Simulation summary

r2SCAN+rVV10 gives NaCdInBr6 (P312) a hole mass (in the ab plane) of 5.8 m_e and a hole mass (along c) of 3.5 m_e.
DFT (r2SCAN) predicts that Li2CrTi2S6 (lithium chromium titanium sulfide) (C2/m) has a hole mass (along b) of 0.70 m_e, a hole mass (at 8° from a) of 8.4 m_e and a hole mass (at 8° from the normal to the ab plane) of 48 m_e.
r2SCAN+rVV10 predicts that FrY5S8 (C2/m) has a hole mass (normal to the bc plane) of 1.2 m_e, a hole mass (along b) of 1.4 m_e and a hole mass (along c) of 3.1 m_e.
r2SCAN+rVV10 gives Nb2Rb2P2S11 (P2_1/m) a hole mass (along b) of 1.9 m_e and a hole mass (at 2° from the normal to the bc plane) of 27 m_e.
r2SCAN+rVV10 gives CsKPbCl4 (cesium potassium lead chloride) (I4mm) a hole mass (in the ab plane) of 0.30 m_e.
DFT (r2SCAN) predicts that SrHfO3 (strontium hafnium oxide) (R-3c) has a hole mass (in the ab plane) of 2.6 m_e and a hole mass (along c) of 3.2 m_e.
DFT (r2SCAN) gives YNpO6H2 (P-1) a hole mass (at 9° from [01−1]) of 1.4 m_e, a hole mass (at 23° from the normal to the bc plane) of 3.6 m_e and a hole mass (at 9° from [111]) of 12 m_e.
DFT (r2SCAN) gives Ag2S2O7 (C2/m) a hole mass (along b) of 1.1 m_e and a hole mass (at 21° from [101]) of 1.4 m_e.
r2SCAN+rVV10 predicts that Ba4Bi2O (barium bismuth oxide) (P2_1/m) has a hole mass (at 13° from c) of 0.30 m_e, a hole mass (along b) of 1.4 m_e and a hole mass (at 13° from the normal to the bc plane) of 3.5 m_e.
r2SCAN+U+rVV10 gives FeZrI6 (iron zirconium iodide) (P-31m) a hole mass (in the ab plane) of 1.2 m_e and a hole mass (along c) of 1.5 m_e.
DFT (r2SCAN) gives Ra3CaPb2O6 (radium calcium lead oxide) (P-3m1) a hole mass (in the ab plane) of 2.1 m_e and a hole mass (along c) of 3.5 m_e.
r2SCAN+U predicts that RaFe2P4O14 (P-1) has a hole mass (at 13° from [1−10]) of 7.3 m_e, a hole mass (at 13° from [111]) of 14 m_e and a hole mass (at 12° from [11−1]) of 14 m_e.